Computed values

According to DFT-r2SCAN, an In dangling bond (back-bonded to two P and one O) near the Al₂O₃/In-terminated InP(001) interface (0.4 Å into the InP from interface 2, the lower cation-terminated (001) face of InP against Al2O3, total charge +1, reaction: In-H + H on an anion → bare In + H2) (remark: one path at one site in one model; not checked against measurements) has an initial-state energy relative to an isolated neutral dangling bond, gas-phase H₂ and a hole at the valence-band maximum of InP of -1.55 eV, a saddle-point energy referenced to the lone neutral dangling bond, a free H₂ molecule and a hole at the InP VBM of -0.89 eV and an E_FS relative to isolated DB⁰ + H₂(g) + h⁺ at the InP VBM of -1.20 eV.